Simulation summary

pristine Rh(111), Cl atom (in Cl2OW; bonded to W) of reacted WOCl4 (split into Cl2OW (on Rh) and 2 × Cl (on Rh)), adsorbate coverage of 1.01 per nm² | r2SCAN on r2SCAN+rVV10 geometries (remark: other products may be lower) | Bader charge on Cl in the ground state: -0.51 e | Bader charge of Cl with the core hole (hole charge included): 0.04 e | extra electrons in the adsorbate's Bader volumes with the core hole relative to the ground state (overestimate of charge transfer): 0.83
bulk MnCl2 (R-3m), etch reaction MnCl2(s) + 2 Hacnac(g) → Mn(acnac)2(g) + 2 HCl(g) (acnac = 4-iminopent-2-en-2-olate) | RPBE//r2SCAN+rVV10 (remark: only r2SCAN+rVV10 has a lab check's verdict; a structure isn't fully relaxed; another spin state is close in energy) | overall ΔE per removed atom: 1.29 eV
α-cristobalite SiO₂(101) surface with 4.9 single silanol groups per nm², surface O atom (bonded to H and Si, and to Y of the adsorbate; donating an H bond to O; 0.1 Å below the adsorbate-free surface's top heavy atom) beside the adsorbed product of the step O-H* + YCp3 → O-Y(C5H5)2* + CpH, adsorbate coverage of 0.61 per nm² | r2SCAN+rVV10 (remark: the product may have lower forms) | internuclear distance of the oxygen-hydrogen bond: 0.98 Å | internuclear distance of the oxygen-silicon bond: 1.67 Å | d(O–Y_ads): 2.44 Å | hydrogen-bond distance from the donated H to the O acceptor: 2.08 Å
CH₂CCN* → CH₂CC* + N* on Al/Cu-terminated θ-CuAl₂(101) | r2SCAN+rVV10//rev-vdW-DF2 (remark: not checked against measurements; the surface itself rearranges) | reaction energy with each species adsorbed separately: -0.67 eV